Calculated properties

Task: estimate the DFT (r2SCAN) result for the (110) face of YCrO4F (C2/m) (terminated by F over O, from the bulk band edges).
Answer: E_vac − E_CBM 6.46 eV

Task: estimate the r2SCAN+rVV10 result for the (110) face of C3H6MnN4O4 (Pca2_1) (terminated by H over H3O, from the bulk band edges).
Answer: E_vac − E_CBM 2.58 eV

Q: What does DFT (r2SCAN) give for the (010) face of MgVO3 (Cmcm) (terminated by O over MgV, from the bulk band edges)?
A: The E_vac − E_CBM is 3.70 eV.

Task: estimate the r2SCAN+rVV10 result for the (011) surface of C2H8Br3CuNO (P-1) (ending in Cu over OH, from the bulk band edges).
Answer: E_vac − E_CBM 5.60 eV

Task: estimate the hybrid DFT (HSE06) result for the (110) face of barium calcium tungsten oxide (Ba2CaWO6) (I4/m) (terminated by O over CaWO2, from the bulk band edges).
Answer: E_vac − E_CBM 2.19 eV

Q: What does hybrid DFT (HSE06) give for the (101) surface of BiPS4 (Ibca) (ending in BiS4 over S, from the bulk band edges)?
A: The E_vac − E_CBM is 4.24 eV.

Task: estimate the hybrid DFT (HSE06) result for the (010) face of NbVO4 (C2/m) (terminated by NbVO4 over NbVO4, from the bulk band edges).
Answer: E_vac − E_CBM 3.06 eV

Q: What does r2SCAN+rVV10 give for the (010) face of rubidium calcium tribromide (RbCaBr3) (Pnma) (terminated by half a plane of RbBr over Br, from the bulk band edges)?
A: The E_vac − E_CBM is 1.27 eV.